Computed values

zinc blende manganese(II) selenide in F-43m by DFT (r2SCAN) -> bulk modulus B 57 GPa
SrYCuS3 in P2_1/m by DFT (PBEsol) -> bulk modulus B 62 GPa